Calculations on PbMoO₃Se in Amm2 with MACE-MPA-0 (machine-learned potential) (remark: without LO-TO splitting) yield a top zone-centre optical mode of 721 cm⁻¹.
Calculations on TaCu in R-3m (+1.5% biaxial strain in the (0001) plane) with ADP (force field) (remark: doubtful: it relaxed to a cell whose proportions differ from the given one's by over 8%) yield a strain energy E_s of 4.413 meV per atom and an average in-plane stress (tensile positive) of 2.903 GPa.
With PBE, we obtain for InGaAsSb in P3m1 a volume per atom of 29.9 Å^3/atom.
With revPBE, we obtain for CoNiO₂ in R3̄m (-3.6% biaxial strain parallel to (0001)) a density of states N(E) averaged over approximately E_F ± 0.2 eV of 0.483 states/eV per atom, a Fermi-surface average of v_F of 1.746 10⁵ m/s, a spin polarization around the Fermi energy of -99.81 % and a max. atomic spin moment m_s of 2.360 Bohr magnetons.
With LDA, we obtain for Sr3Si2P4 in C2/c (on the lattice of Sr3Si2As4) an electron effective mass of 0.43 mₑ.
With r2SCAN, we obtain for Ge₃Si in P6̄m2 (under uniaxial strain of +3% in the [0001] direction) (remark: without LO-TO splitting) a top zone-centre optical mode of 395 cm⁻¹.
With LDA, we obtain for CsKRuF₆ in F4̄3m a volume per atom of 16.4 Å^3/atom.
Calculations on CeAl4 in I4/mmm with PBEsol yield a total magnetic moment per atom of 0.13 μB/atom.
Calculations on Ag₄CoNi₃O₈ in C2/m with r2SCAN yield a max. atomic spin moment m_s of 1.450 Bohr magnetons.
With GFN1-xTB (tight binding), we obtain for ScB₅N₆ in Amm2 (in the unit cell of AlB₅N₆) (remark: doubtful: it relaxed to a cell whose proportions differ from the given one's by over 8%) an orientationally averaged effective hole mass (harmonic average) of 4.338 mₑ.
With TASK, we obtain for HfZrO₄ in P4̄m2 (under uniaxial strain of -1.6% in the [110] direction) a calculated smallest direct gap of 5.540 eV.
Calculations on Sc₃InN₄ in I4/mmm with MACE-MPA-0 (machine-learned potential) yield a lowest optical-branch frequency at the BZ center (negative for an imaginary mode) of 165.7 cm⁻¹.
With PW91, we obtain for a sheet of BN (+0.8% biaxial strain in its plane) an electron affinity (EA) of 1.27 eV.
Calculations on GeSiO4 in P21 (+3% biaxial strain in the (001) plane) with PBEsol yield an electron effective mass of 0.56 mₑ.
With PBE, we obtain for ZnTe in F-43m a bulk modulus B of 44 GPa. In experiments on it, the bulk modulus is 50.9 GPa.
With MACE-MPA-0 (machine-learned potential), we obtain for Cs₆CoZnCl₁₀ in I4̄2m a volume per atom of 36.6 Å^3/atom.
With PBE, we obtain for L12 Au₃Ni (remark: doubtful) a density of states N(E) averaged over approximately E_F ± 0.2 eV of 0.631 states/eV per atom.
Calculations on ZrSiO₄ in I4̄m2 with r2SCAN+rVV10 yield a bulk modulus B of 213 GPa. As measured, ZrSiO4 (zircon, I41/amd) has a bulk modulus of 227.9 GPa (single crystal, 298 K, adiabatic, nonmetamict).
Calculations on Zn3InAlO6 in R3m (at 9 GPa) with PBEsol yield a change in cell volume of -5.559 %.
Calculations on TiCu in R3̄m (in the unit cell of TiAl) with r2SCAN yield a density of states N(E) averaged over approximately E_F ± 0.2 eV of 1.514 states/eV per atom.
With r2SCAN, we obtain for CoZn in P6̄m2 (+1.5% biaxial strain parallel to (0001)) a total magnetic moment per atom of 0.85 μB/atom.
With LDA, we obtain for WMoSe₂Te₂ in P3m1 (under uniaxial strain of -1.5% in the [112̄0] direction) (remark: doubtful) an electron effective mass of 0.55 mₑ.
Calculations on ScLuAl₂O₆ in P2₁/c with HSE03 yield a calculated bandgap of 4.50 eV.
With rVV10, we obtain for SnO in Cmce a lattice constant a of 4.620 Å, a b of 5.314 Å, a c lattice constant of 12.23 Å, a crystallographic density D_x of 5.957 g/cm3 and an average nearest-neighbor distance ⟨d_NN⟩ of 2.183 Å. Measurements on SnO (tetragonal, P4/nmm) find a density of 6.446 g/cm³ (273 K).
With r2SCAN+rVV10, we obtain for Pb₂ZrNbO₆ in P4mm (+2.4% biaxial strain parallel to (001)) (remark: doubtful: the average over energy may be far from the value at the Fermi level itself, and can even change the other way) a density of states N(E) averaged over approximately E_F ± 0.2 eV of 0.281 states/eV per atom.
With LDA, we obtain for Mg2AsF in R3m a volume per atom of 17.6 Å^3/atom.
Calculations on Mg2ZnO3 in P-3m1 (+2% uniaxial strain along [0001]) with revPBE+D3(BJ) yield a calculated bandgap of 3.12 eV.
With MACE-MPA-0 (machine-learned potential), we obtain for CrFeO₃ in R3̄ (under uniaxial strain of -1.2% in the [0001] direction) a strain energy E_s of 0.649 meV per atom and a uniaxial tensile stress (negative in compression) of -1.641 GPa.
Calculations on W3Mo2Si10 in C2/m with PET-OMat-S (machine-learned potential) yield a G_H of 160.0 GPa, an E_VRH of 382.8 GPa, a Poisson's ratio (Voigt–Reuss–Hill average) of 0.196, a polycrystalline longitudinal sound velocity of 7.135 km/s, a speed of sound (shear waves, polycrystal) of 4.386 km/s and an elastic Debye temperature θ_D of 603.2 K.
Calculations on Sc₄AlN₅ in Immm (+1.5% biaxial strain parallel to (001)) with WC yield a volume per atom of 11.0 Å^3/atom.
With CHGNet 0.3.0 (machine-learned potential), we obtain for VInO₃ in R3c a lowest optical-branch frequency at the BZ center (negative for an imaginary mode) of 43.53 cm⁻¹.
Calculations on NbW3S7Se in P3m1 with r2SCAN+D3(BJ) yield a volume per atom of 18.6 Å^3/atom.